When Pd(NO3)2 (space group P21/c) is calculated with GW (G0W0@r2SCAN), the calculated least direct gap is 3.84 eV, the quasiparticle weight at valence top is 0.72, the quasiparticle weight at conduction bottom is 0.72, the calculated band gap with spin-orbit coupling is 3.83 eV and the calculated least direct gap with spin-orbit coupling is 3.83 eV.

We ran HSE on C19H13IN2O2 (space group P21, #4) and found that its calculated least direct gap is 3.46 eV, its calculated band gap with spin-orbit coupling is 3.43 eV and its calculated least direct gap with spin-orbit coupling is 3.43 eV.

When Tl5S2Br (space group I4/mcm, #140) is calculated with r2SCAN+rVV10, the calculated least direct gap is 0.57 eV and the calculated band gap with spin-orbit coupling is 0.45 eV.

We ran HSE on C7H12ClNO6 (space group P-1) and found that its calculated least direct gap is 4.02 eV and its calculated band gap with spin-orbit coupling is 4.02 eV.

When Hg3GeO2F6 (space group P-3m1, #164) is calculated with HSE, the calculated least direct gap is 3.70 eV, the calculated band gap with spin-orbit coupling is 3.49 eV and the calculated least direct gap with spin-orbit coupling is 3.49 eV.

We ran HSE on CsRb5Bi2 (space group P3m1, #156) and found that its calculated least direct gap is 0.46 eV and its calculated band gap with spin-orbit coupling is 0.00 eV.

When LiTiMoO4 (space group Cmcm, #63) is calculated with HSE, the calculated least direct gap is 3.01 eV.

We ran HSE on Rb3PrAc2S6 (space group C2/m, #12) (remark: 4f levels left out) and found that its calculated least direct gap is 3.59 eV, its calculated band gap with spin-orbit coupling is 3.44 eV and its calculated least direct gap with spin-orbit coupling is 3.54 eV.

We ran HSE on SO3 (space group P21/c, #14) and found that its calculated least direct gap is 7.59 eV and its calculated band gap with spin-orbit coupling is 7.49 eV.

When Rb2U3O8(IO3)4 (space group P-1, #2) is calculated with HSE, the calculated least direct gap is 4.05 eV, the calculated band gap with spin-orbit coupling is 3.60 eV and the calculated least direct gap with spin-orbit coupling is 3.69 eV.

When YSb3Se6 (space group P21/m, #11) is calculated with HSE, the calculated least direct gap is 1.07 eV, the calculated band gap with spin-orbit coupling is 0.95 eV and the calculated least direct gap with spin-orbit coupling is 1.01 eV.

When KCuPdO2 (space group Imma, #74) is calculated with HSE, the calculated least direct gap is 3.22 eV and the calculated band gap with spin-orbit coupling is 2.68 eV.